First-principles data

Q: What does r²SCAN give for HfFe2P2 (P-3m1, #164)?
A: The volume is 14.5 Å³/atom.

Task: estimate the r²SCAN+U result for RbCaNpCl6 (P-31c, #163).
Answer: formation energy -2.48 eV/atom

Task: estimate the r²SCAN result for La4MgIn3 (I4/mmm).
Answer: quadrupole coupling size (Mg) 0.903 MHz and highest NQR line (Mg) 0.271 MHz

Q: What does r²SCAN+rVV10 give for Cs4PCl (R-3m, #166)?
A: The volume is 47.3 Å³/atom.

Q: What does r²SCAN+rVV10 give for Ba3InSe4Cl (I4/mcm, #140)?
A: The mean Bader basin volume (Ba) is 27.0 Å³, the mean Bader basin volume (In) is 19.0 Å³, the mean Bader basin volume (Se) is 36.3 Å³ and the mean Bader basin volume (Cl) is 30.2 Å³.

Q: What does r²SCAN give for Pt2AgAu (P4mm, #99)?
A: The permittivity at 633 nm (ε1) is -11 and the permittivity at 633 nm (ε2) is 19.

Q: What does r²SCAN give for Sc2PTe (P63/mmc)?
A: The colour CIELAB (L*) is 67, the colour CIELAB (a*) is 4, the colour CIELAB (b*) is 2 and the colour CIELAB (C*) is 5.

Q: What does r²SCAN give for MoZn3 (P63/mmc, #194)?
A: The plasma frequency is 1.85 eV, the rms Fermi velocity is 3.32 ×10⁵ m/s, the resistivity times mean free path is 65.1 ×10⁻¹⁶ Ω m², the lowest plasma frequency is 1.49 eV, the highest plasma frequency is 2.43 eV and the resistivity times mean free path along best axis is 48.0 ×10⁻¹⁶ Ω m².

Q: What does r²SCAN give for Y3Rh2In3 (P-62m, #189)?
A: The nearest neighbours (Y–Rh) is 2.92 Å and the nearest neighbours (Rh–In) is 2.94 Å.

Q: What does r²SCAN give for HfNbAl6 (P4/mmm, #123)?
A: The mean interband ε2 from 800 to 2500 nm is 21.

Q: What does r²SCAN give for zirconium pyroarsenate (ZrAs2O7) (C2/c, #15)?
A: The electrons per atom (filled shells, O 2p) is 4.9 and the band centre from the valence band top (filled shells, O 2p) is -2.11 eV.

Task: estimate the r²SCAN result for Sc4Au5Zn (P4/mmm, #123).
Answer: nearest neighbours (Au–Zn) 2.81 Å and nearest neighbours (Sc–Au) 2.87 Å